MACE-MPA-0+D3(BJ) (machine-learned potential) predicts that a 2D form of InTe has a mean 2D Young's modulus of 38.47 N/m.